Simulation summary

rhombohedral MgSc₂SnO₆ (space group R3) by DFT-HSE06 -> calculated maximum gap around the Fermi energy 5.630 eV, calculated energy gap between occupied and unoccupied states 5.630 eV
trigonal Mg₃Y₃IrAgCu (space group P3), neutral Cᵢ defect, 27-atom supercell, referenced to the pure elements by DFT-PBEsol -> defect formation enthalpy ΔH_f 0.66 eV
rhombohedral Ta₂Nb₃Ni (space group R3̄m) by DFT-PBEsol -> density of states within about 0.4 eV of the Fermi energy 1.026 states/eV per atom
Ag4Sn (space group I4/m) by PBEsol+D3 -> calculated VBM–CBM gap 0.00 eV
SbSeCl, Br substituting for Cl in a sheet, 1 in 12 by HISS+SOC (remark: doubtful) -> ionization energy 6.49 eV
zirconium carbosulfide MAX phase (space group P6₃/mmc), (112̄0)-oriented surface, 5.1 Å thin film by DFT-PBEsol -> density of states within about 0.2 eV of the Fermi energy 0.501 states/eV per atom
orthorhombic Hf₂ZrIrAu₂Al₃ (space group Amm2) by DFT-PBEsol -> density of states within about 0.2 eV of the Fermi energy 0.525 states/eV per atom, G_VRH 73.58 GPa, Young's modulus (Voigt–Reuss–Hill average) 191.3 GPa, ν_H 0.300, polycrystalline longitudinal elastic wave velocity v_l 4.694 km/s, shear sound speed (polycrystalline) 2.510 km/s
tetragonal KAuTe₂ (space group P4/mbm), (1 0 0)-oriented surface, 12.1 Å thin film by DFT (LDA) -> conduction band minimum below the vacuum level 4.49 eV
Li2CuAsS4 (space group I-42m), Cl substituting for S, 1 in 20 by DFT-r2SCAN -> substitutional energy -0.65 eV
tetragonal PbB₂Se₄ (space group I422), (1 0 0)-oriented surface, 3.7 Å thin film by TASK -> ionization energy 5.43 eV
cubic VMnCoSi (space group F4̄3m), (1 1 0)-oriented surface, 7.9 Å thin film by optPBE-vdW (remark: doubtful: it includes the strain energy of another functional's geometry) -> surface formation energy 2.27 J m⁻²
ZrF4 (space group Ccce), sheet, 2 layers by EV93 -> conduction band minimum below the vacuum level 3.54 eV
tetragonal ordered ZrCuGe₀.₅Si₀.₅P (space group P4̄m2) by DFT-r2SCAN -> density of states within about 0.4 eV of the Fermi energy 0.147 states/eV per atom
InCrS₃, neutral V(S) defect (next to 1 Cr and 2 In) in a sheet, 20-atom supercell, referenced to the pure elements by r²SCAN+rVV10 -> defect formation enthalpy ΔH_f 1.94 eV
cubic CsVN₂ (space group Fd3̄m), neutral Csᵢ defect, 32-atom supercell, referenced to the pure elements by MACE-MPA-0 (machine-learned potential) -> defect formation enthalpy ΔH_f 5.07 eV
tetragonal PrZnSbO (space group P4/nmm), (1 0 1)-oriented surface, 3.7 Å thin film by PET-OMat-S (machine-learned potential) -> surface formation energy 0.51 J m⁻²
ordered HfS₁.₄Se₀.₆, As(S) defect (site 6 of 7) in a sheet, 1-in-14 replacement by DFT-r2SCAN -> E_vac − E_F 6.20 eV
monoclinic Ta₃Si₅C₈ (space group Pm), Sb(Si) defect (site 4 of 5), 1-in-10 replacement by DFT-PBEsol -> density of states within about 0.4 eV of the Fermi energy 0.307 states/eV per atom
orthorhombic MgNb₂S₄ (space group Pnnm), (0 0 1)-oriented surface, 6.7 Å thin film by DFT-PBEsol -> surface formation energy 1.66 J m⁻²
monoclinic Mg₄Co (space group C2/c) by DFT-PBEsol (remark: without LO-TO splitting) -> ω_max(Γ) 282 cm^-1
tetragonal CrAl₂ (space group I4₁/amd) by DFT-HSE06 (remark: doubtful: it includes the strain energy of another functional's geometry) -> formation energy per atom -0.09 eV/atom
Ge3Si11 (space group Cm), neutral Si vacancy (site 2 of 11), 28-atom cell, Si-rich by vdW-DF3-opt1 (remark: doubtful: it includes the strain energy of another functional's geometry) -> defect formation enthalpy ΔH_f 3.38 eV
LaBrI2, Se substituting for Br in a sheet, 1 in 8 by PBEsol+D3(BJ) -> ionization energy 6.15 eV
cubic tantalum carbide by vdW-DF2 -> density of states within about 0.4 eV of the Fermi energy 0.319 states/eV per atom